DFT results

## tetragonal CuAgAu2 intermetallic [I4/mmm]
r²SCAN results
colour CIELAB (L*): 85
colour CIELAB (a*): 3
colour CIELAB (b*): 21
colour CIELAB (C*): 21